the study of a defect (r2SCAN+rVV10, against HSE06's band edges) run on ordered Hg0.25Cd0.75S [No. 215], point defect Ge_{S} finished: defect formation energy for a midgap Fermi level, minimized over the allowed atomic chemical potentials = 3.14 eV
the study of a defect (r2SCAN+rVV10, against HSE06's band edges) run on BaBi2O4 [No. 12], point defect Fe_{i} finished: defect formation energy for a midgap Fermi level, minimized over the allowed atomic chemical potentials = 1.77 eV, energy to form the interstitial from its elemental reservoir at a mid-gap Fermi level = 0.61 eV
the study of a defect (r2SCAN, against HSE06's band edges) run on CuHg2AlS4 [No. 82], point defect N_{i} finished: defect formation energy for a midgap Fermi level, minimized over the allowed atomic chemical potentials = 3.44 eV, energy to form the interstitial from its elemental reservoir at a mid-gap Fermi level = 2.41 eV
the study of a defect (r2SCAN, against HSE06's band edges, with one trapped carrier's self-interaction removed) run on CdZnS2 [P-4m2], Ag on Cd's site finished: defect formation energy for a midgap Fermi level, minimized over the allowed atomic chemical potentials = 0.37 eV
the study of a defect (r2SCAN, against HSE06's band edges) run on HgCdSeS [No. 160], point defect Al_{i} finished: defect formation energy for a midgap Fermi level, minimized over the allowed atomic chemical potentials = 0.53 eV, energy to form the interstitial from its elemental reservoir at a mid-gap Fermi level = -1.81 eV
the study of a defect (r2SCAN, against HSE06's band edges) run on B1 CdO, point defect N_{i} finished: defect formation energy for a midgap Fermi level, minimized over the allowed atomic chemical potentials = 4.08 eV, energy to form the interstitial from its elemental reservoir at a mid-gap Fermi level = 3.05 eV
the study of a defect (r2SCAN, against HSE06's band edges, with one trapped carrier's self-interaction removed) run on MgHgZn2S4 [No. 121], point defect Li_{i} finished: defect formation energy for a midgap Fermi level, minimized over the allowed atomic chemical potentials = 0.47 eV, energy to form the interstitial from its elemental reservoir at a mid-gap Fermi level = -1.55 eV
the study of a defect (r2SCAN, against HSE06's band edges) run on Bi7Ta3O18 [No. 12], point defect Ti_{Bi} finished: defect formation energy for a midgap Fermi level, minimized over the allowed atomic chemical potentials = 0.70 eV